DFT results

According to MACE-MPA-0 (machine-learned potential), rhombohedral Pt6Al3In5Si (#146) has a transverse elastic wave velocity in the polycrystal of 1.630 km s⁻¹ and a Debye temperature Θ_D from the average sound velocity of 206.4 K.
According to PBEsol, tetragonal SrMgZnGe2 (#119) has a lowest ω_opt(Γ) (< 0 if imaginary) of 52.89 cm⁻¹.